Computed values

the ring-opening step cyclo[CCCHCHCHCH]* -> CCHCHCHCHC* on the Mo(110) surface was studied in r²SCAN+rVV10//rev-vdW-DF2 (remark: the same calculation in rev-vdW-DF2 missed its lab check), where its activation barrier from the adsorbed reactant equals 0.83 eV.
decomposition of adsorbed RhH(CO)3 to adsorbed RhH(CO)2 and adsorbed CO on the Rh(111) surface was studied in r²SCAN+rVV10//rev-vdW-DF2 (remark: the same calculation in rev-vdW-DF2 missed its lab check; the slab's lower magnetic state isn't used), where its activation barrier from the adsorbed reactant equals 0.23 eV.
CCHCHCHC(C)CHC* → CCHC(C)CHCHCC* + H* on Ru(0001) precovered with 3.9 CO/nm² (slab area 1.02 × 10⁻¹⁴ cm² per cell) was studied in optB88-vdW//rev-vdW-DF2 (remark: the same calculation in rev-vdW-DF2 missed its lab check on clean surfaces' barriers; the barrier may be too high, as the path starts above the reactants' lowest state), where its activation barrier from the adsorbed reactant equals 1.67 eV, its reverse activation barrier from the separately adsorbed products equals 1.03 eV and its energy of the transition state less that on the clean surface, both relative to the gas equals 0.28 eV.
the dissociation of adsorbed Ru(C2H5)Cl3 into adsorbed RuCl3 and C2H5 on the Al-terminated RuAl(100) surface was studied in RPBE//rev-vdW-DF2, where its activation barrier from the adsorbed reactant equals 1.27 eV.